Task: estimate the r2SCAN result for the (0001) surface of Fe1 Mn3 Te6 (space group P-31c).
Answer: work function 4.5 eV

Task: estimate the r2SCAN result for the (20-1) surface of V6SiC3 (space group P21/m).
Answer: work function 4.3 eV

Task: estimate the r2SCAN result for the (101) surface of Pt1 Rh2 Zr1 (space group P4/mmm).
Answer: work function 4.3 eV

Task: estimate the r2SCAN result for the (310) surface of Al1 W4 (space group I4/m).
Answer: work function 4.9 eV

Task: estimate the r2SCAN+rVV10 result for the (201) surface of pyrite cobalt disulfide.
Answer: work function 5.2 eV

Q: What does r2SCAN give for the (10-10) surface of Cr1 Lu3 Pr3 Sb1 Te1 (space group P-62m)?
A: The work function is 3.0 eV.

Task: estimate the r2SCAN result for the (112) surface of Fe6 Mn2 Ta1 (space group I4_1/amd).
Answer: work function 4.1 eV

Task: estimate the r2SCAN result for the (110) surface of C2 N1 Sc1 Ti2 (space group I4/mmm).
Answer: work function 4.1 eV

Q: What does r2SCAN give for the (10-17) surface of Ni4 P2 Sc1 (space group R-3m) (no spin)?
A: The work function is 4.7 eV.

Q: What does r2SCAN give for the (011) surface of B12 C2 Tm1 (space group Immm)?
A: The work function is 3.9 eV.

Task: estimate the r2SCAN result for the (310) surface of Al1 Hf1 Li1 Pt1 (space group F-43m).
Answer: work function 3.8 eV

Task: estimate the r2SCAN+rVV10 result for the (10-17) surface of La2 S1 Sn1 (space group R-3m).
Answer: work function 3.5 eV

Task: estimate the r2SCAN result for the (210) surface of MnP-type iron arsenide (space group Pnma).
Answer: work function 4.7 eV

Q: What does r2SCAN give for the (110) surface of α′-FeCo?
A: The work function is 4.9 eV.

Q: What does r2SCAN give for the (130) surface of C4 Lu1 Mn4 (space group I4/m)?
A: The work function is 3.8 eV.

Task: estimate the r2SCAN result for the (001) surface of Al4 Co5 Si1 (space group P4/mmm).
Answer: work function 4.7 eV